DFT results

a (11-20)-oriented Pb2STe surface (R-3m, rhombohedral) (t_film = 6.7 Å) was studied in DFT (PBE), where its work function equals 4.41 eV.
Within DFT (PBE), InAl3AsPSb2 (Pmm2, orthorhombic) is found to have a calculated widest gap near the Fermi level of 0.469 eV and a calculated gap between filled and empty levels of 0.469 eV.
S-site As (next to 3 Mo) in TaMoS2Te2 (P3m1, trigonal) (sublattice concentration 1/8) was studied in PBE+D3(BJ) (remark: doubtful: the cell may not be fully relaxed), where its density of states within about 0.4 eV of the Fermi level equals 0.523 states/eV per atom.
In experiments on Pt (Fm-3m), the mean surface energy is 2.28 J/m² (solid at melting point). Within MEAM (force field), a (001)-oriented platinum surface (t_film = 21.8 Å) is found to have a surface energy of 2.27 J/m².